{"compound": "Rb5TlO4", "space_group": "P-1, no. 2", "method": "r2SCAN", "E_f [eV/atom]": -1.19}
{"compound": "Li2Pd2Sn", "space_group": "R3m", "system": "compare: mixture", "method": "PBE against the same mixture", "PBE decomposition energy Ed (compound minus competing-phase mixture) [meV/atom]": 17}
{"compound": "lithium hexaboride", "space_group": "Pm-3m, no. 221", "method": "PBE", "net magnetic moment μ [μ_B/atom]": 0.00}
{"compound": "CsSmZnTe3", "space_group": "Cmcm", "method": "HSE06", "remark": "4f levels left out", "calculated Eg (direct) [eV]": 2.08}